formula	symmetry	case	method	remark	result
Ag$_4$Ca$_3$Mg$_7$	C2/m	Al-on-Mg substitution (AlMg) (site 2 of 4), 1 out of 21	DFT-HSE06	-	substitution energy E$_{sub}$ -0.01 eV
ordered YAl$_{0.5}$Ga$_{0.5}$O$_3$	P2$_1$/c	-	HSE06+BSE	-	index of refraction at 589 nm (excitons included) 2.060
BiSb3Te6	Imm2	(100) surface, 6.5 Å film	DFT-PBEsol	-	electron work function 4.47 eV
AgAl$_4$Cu$_2$Ir	P3m1	neutral Al-on-Ir antisite defect (AlIr), 32-atom supercell, referenced to the pure elements	DFT-r2SCAN	-	formation enthalpy 3.32 eV
Mo$_2$TaTi	Cmcm	-	WC	-	density of electronic states g(E) within roughly 0.2 eV on either side of the Fermi level 1.263 states/eV per atom
Hf$_3$Mn$_2$Ru$_4$Sc$_3$	I4/mmm	-	DFT-r2SCAN	-	net spin moment 0.40 μB per atom
As$_3$CsMg$_4$	P4/mmm	S-on-As substitution (SAs) (8-fold site), 1 out of 12	PBE0	doubtful	total magnetic moment per cell 0.000 μB; maximum local spin moment 0.000 μB
IrAsTe	P21/c	(010) surface, 12.3 Å film	DFT-HSE06	-	EA 4.56 eV
B$_6$Sc$_2$Ti(10$\bar{1}$0) surface	P6/mmm	slab thickness = 4.6 Å	DFT-HSE06	-	density of electronic states g(E) within roughly 0.2 eV on either side of the Fermi level 0.208 states/eV per atom
Mg$_5$O$_6$V	C2/m	-	DFT-PBEsol	-	volume per atom 9.4 Å³/atom
CrN$_4$Ti$_2$Zr	R3m	-	DFT-PBEsol	-	minimum optical phonon frequency ω$_{min}$ at the Γ point (imaginary modes negative) 144.2 cm-1
CdGeHgSe$_4$	I$\bar{4}$	neutral missing Hg atom (VHg), supercell size: 35 atoms	DFT-PBEsol	-	total magnetic moment per cell 2 μB; maximum local spin moment 0.184 μB
CoCuO3	R-3	(11-20) surface, 4.8 Å film	HISS	-	net spin moment 0.60 μB per atom
ZrPdIn2	P4/mmm	-	GAM	-	density of electronic states g(E) within roughly 0.4 eV on either side of the Fermi level 0.469 states/eV per atom
AsSe2	C2/m	S substituting for Se (site 3 of 4), 1 in 24	r²SCAN+D3(BJ)	-	substitution energy E$_{sub}$ -0.04 eV
Li2ZrF6	P-31m	(10-10) surface, 12.9 Å film	PET-MAD-S 1.6 (machine-learned potential)	-	surface energy γ 0.38 J/m²
Sb2CrS6	C2/m	-	rVV10	-	minimum optical phonon frequency ω$_{min}$ at the Γ point (imaginary modes negative) 54.41 cm-1
HfSiTa	P4/mbm	-	DFT-PBEsol	-	volume per atom 16.8 Å³/atom
PdAgS4	P2/c	(010) surface, 11.6 Å film	DFT-HSE06	-	density of electronic states g(E) within roughly 0.2 eV on either side of the Fermi level 0.476 states/eV per atom
LaPtGe3	P2/m	Al substituting for Ge (site 2 of 3), 16.7% Al	HISS	-	density of electronic states g(E) within roughly 0.4 eV on either side of the Fermi level 0.279 states/eV per atom
Hf$_3$Se	Cmcm	Zr-on-Hf substitution (ZrHf) (15-fold site), 1 out of 18	DFT-PBEsol	-	density of electronic states g(E) within roughly 0.4 eV on either side of the Fermi level 0.630 states/eV per atom
Au$_8$Cu	I4/mmm	-	BEEF-vdW	doubtful: it includes the strain energy of another functional's geometry	heat of formation 0.02 eV atom⁻¹
Ca4Au3Sb	I4/mmm	Ag substituting for Au (14-fold site), 1 in 12	SevenNet-0 (machine-learned potential)	-	substitution energy E$_{sub}$ 0.79 eV
Ag$_2$RaS$_4$Sn(010) surface	I222	slab thickness = 7.2 Å	DFT-r2SCAN	-	EA 3.81 eV